According to PBE+D3(BJ), VS$_2$ (vanadium disulfide) [P$\bar{3}$m1] has a ρ$_{0λ}$ within the basal plane of 9.916 10⁻¹⁶ Ω m² and an out-of-plane (c-axis) ρλ product of 22.54 10⁻¹⁶ Ω m².

At the PBE+D3(BJ) level, PtSn$_2$Nb$_2$S$_{10}$ [Cm] shows a minimum first-shell distance around S of 2.313 Å and a maximum first-shell bond length around sulfur of 2.740 Å.

At the PET-MAD-S 1.6 (machine-learned potential) level, Li$_2$AgAl [Fm$\bar{3}$m] shows a G$_H$ of 17.67 GPa, an E$_{VRH}$ of 46.35 GPa, a stiffness matrix element C11 of 44.18 GPa, a stiffness matrix element C12 of 39.40 GPa, a stiffness matrix element C44 of 48.05 GPa and an isotropic Poisson ratio (VRH) of 0.311.

At the MACE-MPA-0 (machine-learned potential) level, Mn$_2$Fe$_3$Ni$_5$ [P2/m] (biaxially strained by -3% in the (001) plane) shows a volume of 11.1 Å^3/atom.